Computed values

We ran r2SCAN on the (11-20) surface of TiW6 [R-3] (5.9 Å film) and found that its workfunction is 4.5 eV. When the MoNi4 (101) surface [No. 87] (11.9 Å film) is calculated with HISS+SOC, the workfunction is 4.6 eV. When Ti substituting for In in AuIn2 [Fm-3m] (12.5% Ti) is calculated with r2SCAN, the electronic density of states near the Fermi level (within about 0.4 eV) is 0.475 states/eV per atom, the DOS spin polarization near E_F is 19.53 %, the total magnetization of the cell is 0.941 Bohr magnetons and the maximum site-projected spin moment is 0.775 Bohr magnetons. When Li2ReI6 [P-31m] is calculated with rVV10 (remark: not the ground state), the mean atomic volume is 33 Å^3/atom. We ran PET-MAD-S 1.6+D3(BJ) (machine-learned potential) on HfTiSnS6 [No. 8] and found that its G_H is 22.36 GPa, its VRH Young's modulus is 55.66 GPa, its ω_max(Γ) of the simulation cell is 359.7 cm^-1 and its Hill-averaged Poisson ratio is 0.245. We ran PET-MAD-S 1.6 (machine-learned potential) on Ga2Al6As6BiSb [No. 8] and found that its ΔH_f is -0.4 eV atom⁻¹. We ran HSE12 on Ba2IrO6 [No. 186] and found that its electronic density of states near the Fermi level (within about 0.4 eV) is 0.436 states/eV per atom. We ran HSE06 on Sr2ZnAsBi [No. 36] and found that its calculated largest gap near E_F is 0.616 eV and its calculated E_gap (HOMO-LUMO) is 0.616 eV.